Simulation summary

## Al_Si at the Σ3 (112)[1-10] STGB in fluorite-structured CoSi2, substituting for Si 2.3 Å from the boundary plane, one solute atom per 1.04 nm²
r²SCAN results
remark: not checked against measurements
solute binding energy relative to a substitutional site in bulk CoSi2, negative if bound: -0.24 eV